| Formula | Symmetry | Functional | Density of states N(E) averaged over approximately E$_{F}$ ± 0.4 eV [states/eV per atom] | Mixing enthalpy with respect to R$\bar{3}$m LaFeSi$_{2}$ and R$\bar{3}$m YFeSi$_{2}$ [meV/atom] |
|---|---|---|---|---|
| La$_{2}$YFe$_{3}$Si$_{6}$ | C2/m | r2SCAN+rVV10 | 0.699 | 14.39 |